Crystal, Symmetry, Functional, Result
sodium thallium telluride NaTlTe₂, R-3m, r2SCAN+rVV10, volume 31 A^3/atom
pyrochlore sodium antimonate, -, r2SCAN meta-GGA, "wave-like tunneling fraction of the lattice thermal conductivity at room temperature from the Boltzmann transport equation with r2SCAN 14 %; κL,max/κL,min at room temperature (r2SCAN, BTE) 1.00; minimum principal component of κph(300 K) from the BTE at the r²SCAN level 3.77 W/(m K); mean relative phonon linewidth at room temperature (r2SCAN) 3.6 %; LTC in the direction of easiest heat flow at room temperature from the phonon Boltzmann equation at the r2SCAN level 3.77 W/(m K); κ-weighted median phonon MFP (r2SCAN, BTE, 300 K) 28.4 nm"
LiCaN, F-43m, r2SCAN+rVV10, theoretical electronic band gap 2.8 eV
Ni7Cu2Be3Si2, R-3m, "phonons alone in PBEsol, at 300 K", electron MFP at room temperature 7.2 nm